Calculated properties

r2SCAN+rVV10 with HSE06 band edges run on CdTe (110) [F4̄3m] grown on Y₂Si₂O₇ (010) [C2/m] finished: valence offset (film less substrate) = 2.87 eV, conduction offset (film less substrate) = -2.46 eV